Simulation summary

[r2SCAN+rVV10] Sc3MgAu4 [R-3m], (11-20) surface: surface energy per unit area = 1.4 J m-2
[DFT-r2SCAN] ScW2 [Fd-3m], (1 1 1) surface: surface energy per unit area = 2.6 J m-2
[DFT-r2SCAN] MgRu4Si3 [P4/mmm], (1 0 0) surface: surface energy per unit area = 2.1 J m-2
[DFT-r2SCAN] CaZn2 [Imma], (011) surface: surface energy per unit area = 0.7 J m-2